DFT-PBEsol run on Al4TiC4 (space group P-3m1, #164) (remark: doubtful: it includes the strain energy of another functional's geometry) finished: formation energy = -0.21 eV per atom
DFT-PBEsol run on SnGe2Te3 (space group P-3m1, #164), +2% (0001) biaxial strain, out-of-plane dimension fixed finished: mean distance to the nearest neighbour = 3.026 Å, shortest distance from Sn to its first shell of neighbours = 3.151 Å, longest distance from Sn to its first shell of neighbours = 3.151 Å